Calculated properties

ScMo5 (P4/mmm) by DFT (LDA) -> electronic DOS in a window of about ±0.2 eV centered on the Fermi energy 0.768 states/eV per atom